Calculated properties

Ga₂SnSi₃O₁₁ (P1), on the lattice of Al2SnSi3O11 by HSE06+D3(BJ) => computed energy gap 4.24 eV